{"formula": "Cd₂In₂MgO₈Si", "sg": "Cm, no. 8", "xc": "SevenNet-0 (machine-learned potential)", "bulk modulus [GPa]": 125}
{"formula": "(010) AlAs₃Ga₂ surface", "sg": "Imm2, no. 44", "case": "thickness t = 6.1 Å", "xc": "revTPSS", "ionization energy [eV]": 5.3}
{"formula": "CrAlO2Cl2", "sg": "Pmm2", "xc": "PBE0", "theoretical widest gap near the Fermi level [eV]": 4.494, "theoretical gap between filled and empty levels [eV]": 4.494, "largest spin moment on one atom [μB]": 2.896}
{"formula": "S₈TaW₃", "sg": "Cm, no. 8", "xc": "PBE+D3(BJ)", "lattice constant a [Å]": 12.00, "lattice constant b [Å]": 3.199, "lattice constant c [Å]": 11.09, "density [g/cm³]": 7.804, "mean distance to the nearest neighbour [Å]": 2.411, "β of the conventional cell [°]": 98.89}